Computed values

Co2SnGe2 in P-3m1
functional: DFT (LDA)
volume: 14.6 Å³/atom

Zr2V3Mn in R-3m, rhombohedral
functional: RPA@r²SCAN
energy of formation: -0.13 eV/atom

NbTiN in P31m, trigonal
functional: DFT-HSE06
calculated band gap: 0.00 eV

VHgBr4 in C2/m, monoclinic
functional: rVV10
remark: not the ground state
net moment: 0.47 μB/atom

VW in Pm-3m, 1 + 1 superlattice
functional: PET-OMAD-S (machine-learned potential)
volume: 14.2 Å³/atom

BaFe2C2 in I4/mmm, tetragonal
functional: MACE-MPA-0 (machine-learned potential)
lowest optical phonon at the zone centre (negative if imaginary): 59.37 cm⁻¹

Zr8Pd in I4/mmm
functional: PET-MAD-S 1.6 (machine-learned potential)
volume: 22.0 Å³/atom

Ba4PbO5 in I4, tetragonal
functional: PET-OMat-S (machine-learned potential)
volume: 21.5 Å³/atom

CoPt2Ni in P2/m, monoclinic, -1.2% biaxial strain in the (001) plane
functional: EAM (force field)
remark: without LO-TO splitting
top optical phonon: 263 cm-1

PoAlGaSe4 in I-4, tetragonal
functional: SCAN+rVV10
calculated smallest direct gap: 1.871 eV

NbVBr6 in I4/mmm, tetragonal
functional: PBEsol+DMFT
largest lasting moment of a d shell in the paramagnet: 2.890 μB
largest instantaneous moment of a d shell: 3.020 μB

GaAl3As3Bi in Pmm2, orthorhombic
functional: GFN1-xTB (tight binding)
remark: without LO-TO splitting
top optical phonon: 325 cm-1